RuAl(110) with 1.0 F per nm² on its terrace, etch step *RuF + *F → RuF2(g) (the Ru is an adatom, and takes F from the terrace), 1.00 nm² cell; transition-state theory on RPBE//r2SCAN+rVV10 (remark: not checked against measurements; its electronic state is in doubt; r2SCAN+rVV10's magnetism here may be an artefact; the products lie above the transition state); log10 k for crossing the barrier at 25 °C (k in s⁻¹) -0.3; log10 k for crossing the barrier at 250 °C (k in s⁻¹) 5.1; log10 k for crossing the barrier at 600 °C (k in s⁻¹) 8.0
hydroxylated h-La2O3(0001) with 10.0 OH/nm², reaction O-H* + AlMe3 → O-AlMe2* + CH4 (first ligand exchange), 1.20 nm² supercell; transition-state theory on ωB97M-V//r2SCAN+rVV10 (remark: r2SCAN+rVV10 missed its lab check on barriers); log10 of the surface reaction rate constant in s⁻¹, starting from the adsorbed state, at 100 °C 2.5; log10 of the surface reaction rate constant in s⁻¹, starting from the adsorbed state, at 200 °C 4.6; log10 of the surface reaction rate constant in s⁻¹, starting from the adsorbed state, at 300 °C 5.9; log10 of the surface reaction rate constant in s⁻¹, starting from the adsorbed state, at 400 °C 6.9
β-Si3N4(0001) with 6.0 NH2 and 6.0 NH per nm², reaction N-Ti(NH2)(NMe2)2* + NH3 → N-Ti(NH2)2(NMe2)* + HNMe2 (co-reactant's ligand exchange; following N-H* + Ti(NMe2)4 → N-Ti(NMe2)3* + HNMe2 and then N-Ti(NMe2)3* + NH3 → N-Ti(NH2)(NMe2)2* + HNMe2; the grafted Ti is bonded to one NH of the surface), 1.50 nm² cell; transition-state theory on r2SCAN+rVV10 (remark: this method missed its lab check on barriers); base-10 logarithm of the forward reaction rate constant (s⁻¹) from the adsorbed complex at 300 °C 5.0; base-10 logarithm of the forward reaction rate constant (s⁻¹) from the adsorbed complex at 400 °C 6.1
low-cristobalite SiO2(101) with 4.9 single silanol groups per square nanometre, reaction O-H* + BCl3 → O-BCl2* + HCl (first ligand exchange), 1.63 nm² supercell; transition-state theory on HSE06-D3(BJ)//r2SCAN+rVV10 (remark: r2SCAN+rVV10 missed its lab check on barriers; a lower path may exist; other bonds change too); log10 of the surface reaction rate constant in s⁻¹, starting from the adsorbed state, at 100 °C 7.1; log10 of the surface reaction rate constant in s⁻¹, starting from the adsorbed state, at 200 °C 8.2